DFT results

| Formula | Space group | System | Theory | V/N [Å³ per atom] |
|---|---|---|---|---|
| Ca3 Cu4 Sr1 | P3m1, #156 | -1% strain applied along the [1-100] axis | r2SCAN | 27.5 |